First-principles data

Cl substituting for P (site 7 of 8) in YTh3P8 (Pm) (1 in 16) was studied in PBEsol, where its substitution energy equals -2.04 eV.
S(F) (site 2 of 3) in monoclinic Li₆F₅Cl (P2/m) (1 out of 10) was studied in SevenNet-0 (machine-learned potential), where its substitution energy equals 5.03 eV.